With r²SCAN, we obtain for SrV2O6 (strontium metavanadate) (C2/m) ((010) in-plane biaxial strain of +2.4%, no out-of-plane cell relaxation) an energy relative to the unstrained cell of 3.494 meV/atom. Calculations on AgCuCdSiTe4 (I-4) (-1% (110) biaxial strain) with r²SCAN yield an energy relative to the unstrained cell of 1.524 meV/atom and a mean in-plane stress, positive in tension of -0.827 GPa.